Computed values

HSE gives Sn3Ge3Se2S2Te2 [Cm, no. 8] (remark: doubtful: it includes the strain energy of another functional's geometry) a mixing enthalpy with respect to Cm Sn3Ge3Se4Te2 and Cm Sn3Ge3S4Te2 of 3.051 meV per atom.